{"compound": "Pb4Sn2S2Te3Se", "space_group": "Amm2", "method": "EV93", "effective mass of electrons [m_e]": 0.55}
{"compound": "monoclinic MgPb4S4Se", "space_group": "C2/m", "method": "r²SCAN", "effective mass of electrons [m_e]": 0.24}
{"compound": "monoclinic VTeI", "space_group": "P21/m", "method": "r2SCAN+D3(BJ)", "remark": "doubtful", "effective mass of electrons [m_e]": 2.82}
{"compound": "triclinic PtTeCl2", "space_group": "P-1", "method": "rev-vdW-DF2", "effective mass of electrons [m_e]": 0.45}
{"compound": "monoclinic Zr2Pt3Se10", "space_group": "C2/m", "method": "HSE06+D3(BJ)", "remark": "doubtful", "effective mass of electrons [m_e]": 0.65}
{"compound": "monoclinic Hf3S2Se2Te2", "space_group": "C2", "system": "isolated sheet, number of layers: 1", "method": "mBEEF", "effective mass of electrons [m_e]": 0.37}
{"compound": "CsAgTeS3", "space_group": "P21/c", "method": "GGA-PBEsol", "effective mass of electrons [m_e]": 3.01}
{"compound": "monoclinic CsVCl6", "space_group": "C2/m", "method": "GGA-PBEsol", "effective mass of electrons [m_e]": 1.56}
{"compound": "monoclinic InGaSe3", "space_group": "P21/m", "system": "isolated sheet, 4L", "method": "r2SCAN+D3(BJ)", "effective mass of electrons [m_e]": 0.29}
{"compound": "BaSr3Hf2Se8", "space_group": "Pm", "method": "BEEF-vdW", "effective mass of electrons [m_e]": 0.65}
{"compound": "triclinic AsNbO4", "space_group": "P-1", "system": "isolated sheet, number of layers: 1", "method": "r2SCAN+D3(BJ)", "effective mass of electrons [m_e]": 1.93}
{"compound": "monoclinic Sn2GeZnO4", "space_group": "Pm", "method": "rVV10", "effective mass of electrons [m_e]": 0.42}